Calculated properties

1. tetragonal Ra2YOsO6 (space group I4/mmm), neutral Y on the Ra site, 40-atom supercell, referenced to the pure elements: r2SCAN+rVV10 (remark: not the ground state) defect formation energy 0.85 eV
2. tetragonal Cs2PdI2Br4 (space group I4/mmm), neutral Cs vacancy, 36-atom supercell, referenced to the pure elements: r²SCAN defect formation energy 4.75 eV
3. monoclinic PtSeTe (space group P21/m), neutral Pt vacancy, 24-atom supercell, referenced to the pure elements: PET-OMat-S (machine-learned potential) defect formation energy 2.33 eV
4. tetragonal Ti4RhCo (space group P4/mmm), neutral Rh vacancy, 24-atom supercell, referenced to the pure elements: PBEsol defect formation energy 2.85 eV